Simulation summary

## chalcopyrite CdSnSb2, wavelength: 555, thickness: 200
DFT-PBEsol results
reflectance at 555 nm: 41 %
−ε′/ε″ (555 nm): 0.00
L* colour parameter: 70.4
red–green coordinate a*: -1
b* color value (+ yellow, − blue): -4
chroma in the L*a*b* color space: 4